First-principles data

- CH3CHCH3 adsorbed on Co/Si-terminated CoSi(100): optB88-vdW//rev-vdW-DF2 (remark: the same calculation in rev-vdW-DF2 missed its lab check) formation energy w.r.t. CH4(g) + H2(g) 1.29 eV
- InGaZnO4 in a low-density amorphous state at 4.75 g/cm³, O atom (bonded to 1 In and 2 Ga; 2.76 Å from the defect) at interstitial H (charge -1; as a hydroxyl; nearest metals Zn at 2.6 Å, Zn at 2.6 Å, In at 2.7 Å, Ga at 2.8 Å and Ga at 3.1 Å): r2SCAN (remark: such values missed their lab check; a learned potential made the glass; metals trap two of the electrons, and in HSE06 such forms are almost never as stable as charge +1) ¹⁷O QCC (C_Q) 4.65 MHz, η (EFG) 0.33
- OSiO adsorbed on RhSi(011) (MnP type, b < a < c setting) with Si termination: optB88-vdW//rev-vdW-DF2 (remark: the same calculation in rev-vdW-DF2 missed its lab check) formation energy (gas-phase references: H2O, SiH4, H2) -2.85 eV
- gas-phase ion-pair formation e⁻ + SiF(NMe2) → SiF⁺ + NMe2⁻ + e⁻: ωB97M-V//ωB97X-D3(BJ) (remark: not checked against measurements) thermochemical onset at 0 K 10.90 eV
- a-HfO2 with an OH site density of 6.7 sites/nm², reaction [C6H5N]H* + Hf(OtBu)4 → [C6H5N]Hf(OtBu)3* + tBuOH (Hf(OtBu)4 = tetrakis(tert-butoxo)hafnium) at a full inhibitor layer of aniline (bound by aniline + OH* → C6H6N* + H2O; 4.2 per nm²), at a gas pressure of 10 Pa, in a 1.19 nm² simulation cell: transition-state theory on HSE06-D3(BJ)//r2SCAN+rVV10 (remark: not checked against measurements; crowded by its periodic images; from a constrained structure, not a true saddle; one patch of a glass that a learned potential made; the products lie above the transition state; with estimated vibrations) log10(r_net / s⁻¹) per site at 150 °C, competing reactions neglected -33.3, log10(r_net / s⁻¹) per site at 250 °C, competing reactions neglected -28.5, log10(r_net / s⁻¹) per site at 350 °C, competing reactions neglected -25.2
- bcc Mo Σ17 (1 -5 5)/(-7 -1 1) asymmetric grain boundary (61.9°) with interstitial O, number 19 of 60 candidate sites, most stable first, ranked by a machine-learned force field, solute areal density 0.71 nm⁻²: r2SCAN smallest distance between an oxygen atom and any molybdenum atom 2.02 angstrom, Bader charge of the O solute -1.24 e, V_Vor of solute O 11.1 Å3
- Cu at the coincidence interface of Ru(0001) with N-terminated TiN(111), one solute atom per 1.01 nm², matched at 16:13 surface cells, rotated by 13.9°, TiN strained by 0.3% and 0.3%: RPBE (remark: the same calculation in r2SCAN missed its lab check; an idealized interface, with no sites tried inside the TiN) solute-induced change in the work of separation per solute atom in the Rice-Wang model, solute on the TiN side after fracture (negative = embrittling) -0.13 eV
- AlN (aluminium nitride), Pt atom occupying an Al lattice site, 1×10^20 uncharged defects per cm³, each with 3 unpaired electrons: PBEsol (partly with r2SCAN force constants) + T-matrix and Boltzmann transport (remark: the same calculation in r2SCAN missed its lab check; leaves out scattering by the defect's spin or reorientation) defect contribution to the mean phonon scattering rate at 2 THz 970 ns⁻¹, defect contribution to the mean phonon scattering rate at 3 THz 38 ns⁻¹, defect contribution to the mean phonon scattering rate at 4 THz 30 ns⁻¹, defect contribution to the mean phonon scattering rate at 6 THz 55 ns⁻¹, defect contribution to the mean phonon scattering rate at 8 THz 97 ns⁻¹, defect contribution to the mean phonon scattering rate at 12 THz 110 ns⁻¹
- gaseous HOPHO2: ωB97M-V//ωB97X-D3(BJ) (remark: not checked against measurements) AEA 4.23 eV
- the reaction CH3N(CH2)CH2C(CH2)O* → CH2C(CH2)O* + CH3NCH2* on Cu(111): optB88-vdW//rev-vdW-DF2 (remark: the same calculation in rev-vdW-DF2 missed its lab check) forward activation barrier from the adsorbed reactant 1.13 eV
- amorphous gallium-zinc oxide (1:5 Ga:Zn), Zn atom (bonded to 4 O at 1.92 to 2.15 Å), pristine, quenched model 1: HSE06 on r2SCAN geometries (remark: such values missed their lab check; a learned potential made the glass) ⁶⁷Zn NMR quadrupolar coupling parameter C_Q 21.7 MHz
- antipolar orthorhombic (Pbca) ZrO2 with Al on 12.5% of the cation sites, Ti on 6.25% of the cation sites and compensating vacancies on 3.12% of the O sites, stress-free, one quasi-random Zr26Al4Ti2O62 cell: r2SCAN+rVV10 (remark: not checked against measurements) shortest cell edge in the pseudocubic setting 4.992 angstrom, intermediate pseudocubic lattice parameter 5.044 angstrom, longest pseudocubic lattice constant 5.182 angstrom
- Ta-doped β-Ga2O3 (C2/m, 4.17% of Ga sites substituted, 1.6×10²¹ cm⁻³), neutral dopant in a periodic supercell, site coordinated by 6 O, undoped r2SCAN lattice parameters, without SOC: TASK on r2SCAN geometries (remark: not checked against measurements; dopant states pin the Fermi level, so the carrier count is an estimate) electron–dopant coupling strength (RMS matrix element × cell volume, Δk = 0.67 Å⁻¹, 1.21 eV from the CB edge) 26 eV Å³
- W substituting for Al at the Σ3 (111)[1-10] symmetric tilt grain boundary in CsCl-type NiAl, one solute atom per 0.57 nm²: RPBE (remark: not checked against measurements) minimum segregation energy over all sites, relative to a substitutional site in bulk NiAl (negative if bound) -0.57 eV
- V_O point defect at the 180° DW on (110) in o-Hf0.5Zr0.5O2 (Pca2_1), with the tetragonal pattern reversed and the polar layers in register, cations ordered in planes that alternate along c, charge +2, defect at (0.25, 0.25, 0.25) of the non-polar parent's cell, 4-fold O site, one defect per 74 Å² of wall: r2SCAN+rVV10 (remark: not checked against measurements; uncorrected for its images' field, which can attract the wall) Eb to the domain wall (positive if attractive) 0.016 eV, absolute difference in defect energy between the two domains 0.163 eV
- alpha-molybdenum(IV) telluride, Sb atom occupying a Mo lattice site: r2SCAN+rVV10 with HSE06 band edges (remark: a charge may not be stable; unreliable, as a larger cell changes the relaxation energy greatly; this method missed its lab check on levels) Franck–Condon relaxation energy on electron trapping by the 0 charge state 0.06 eV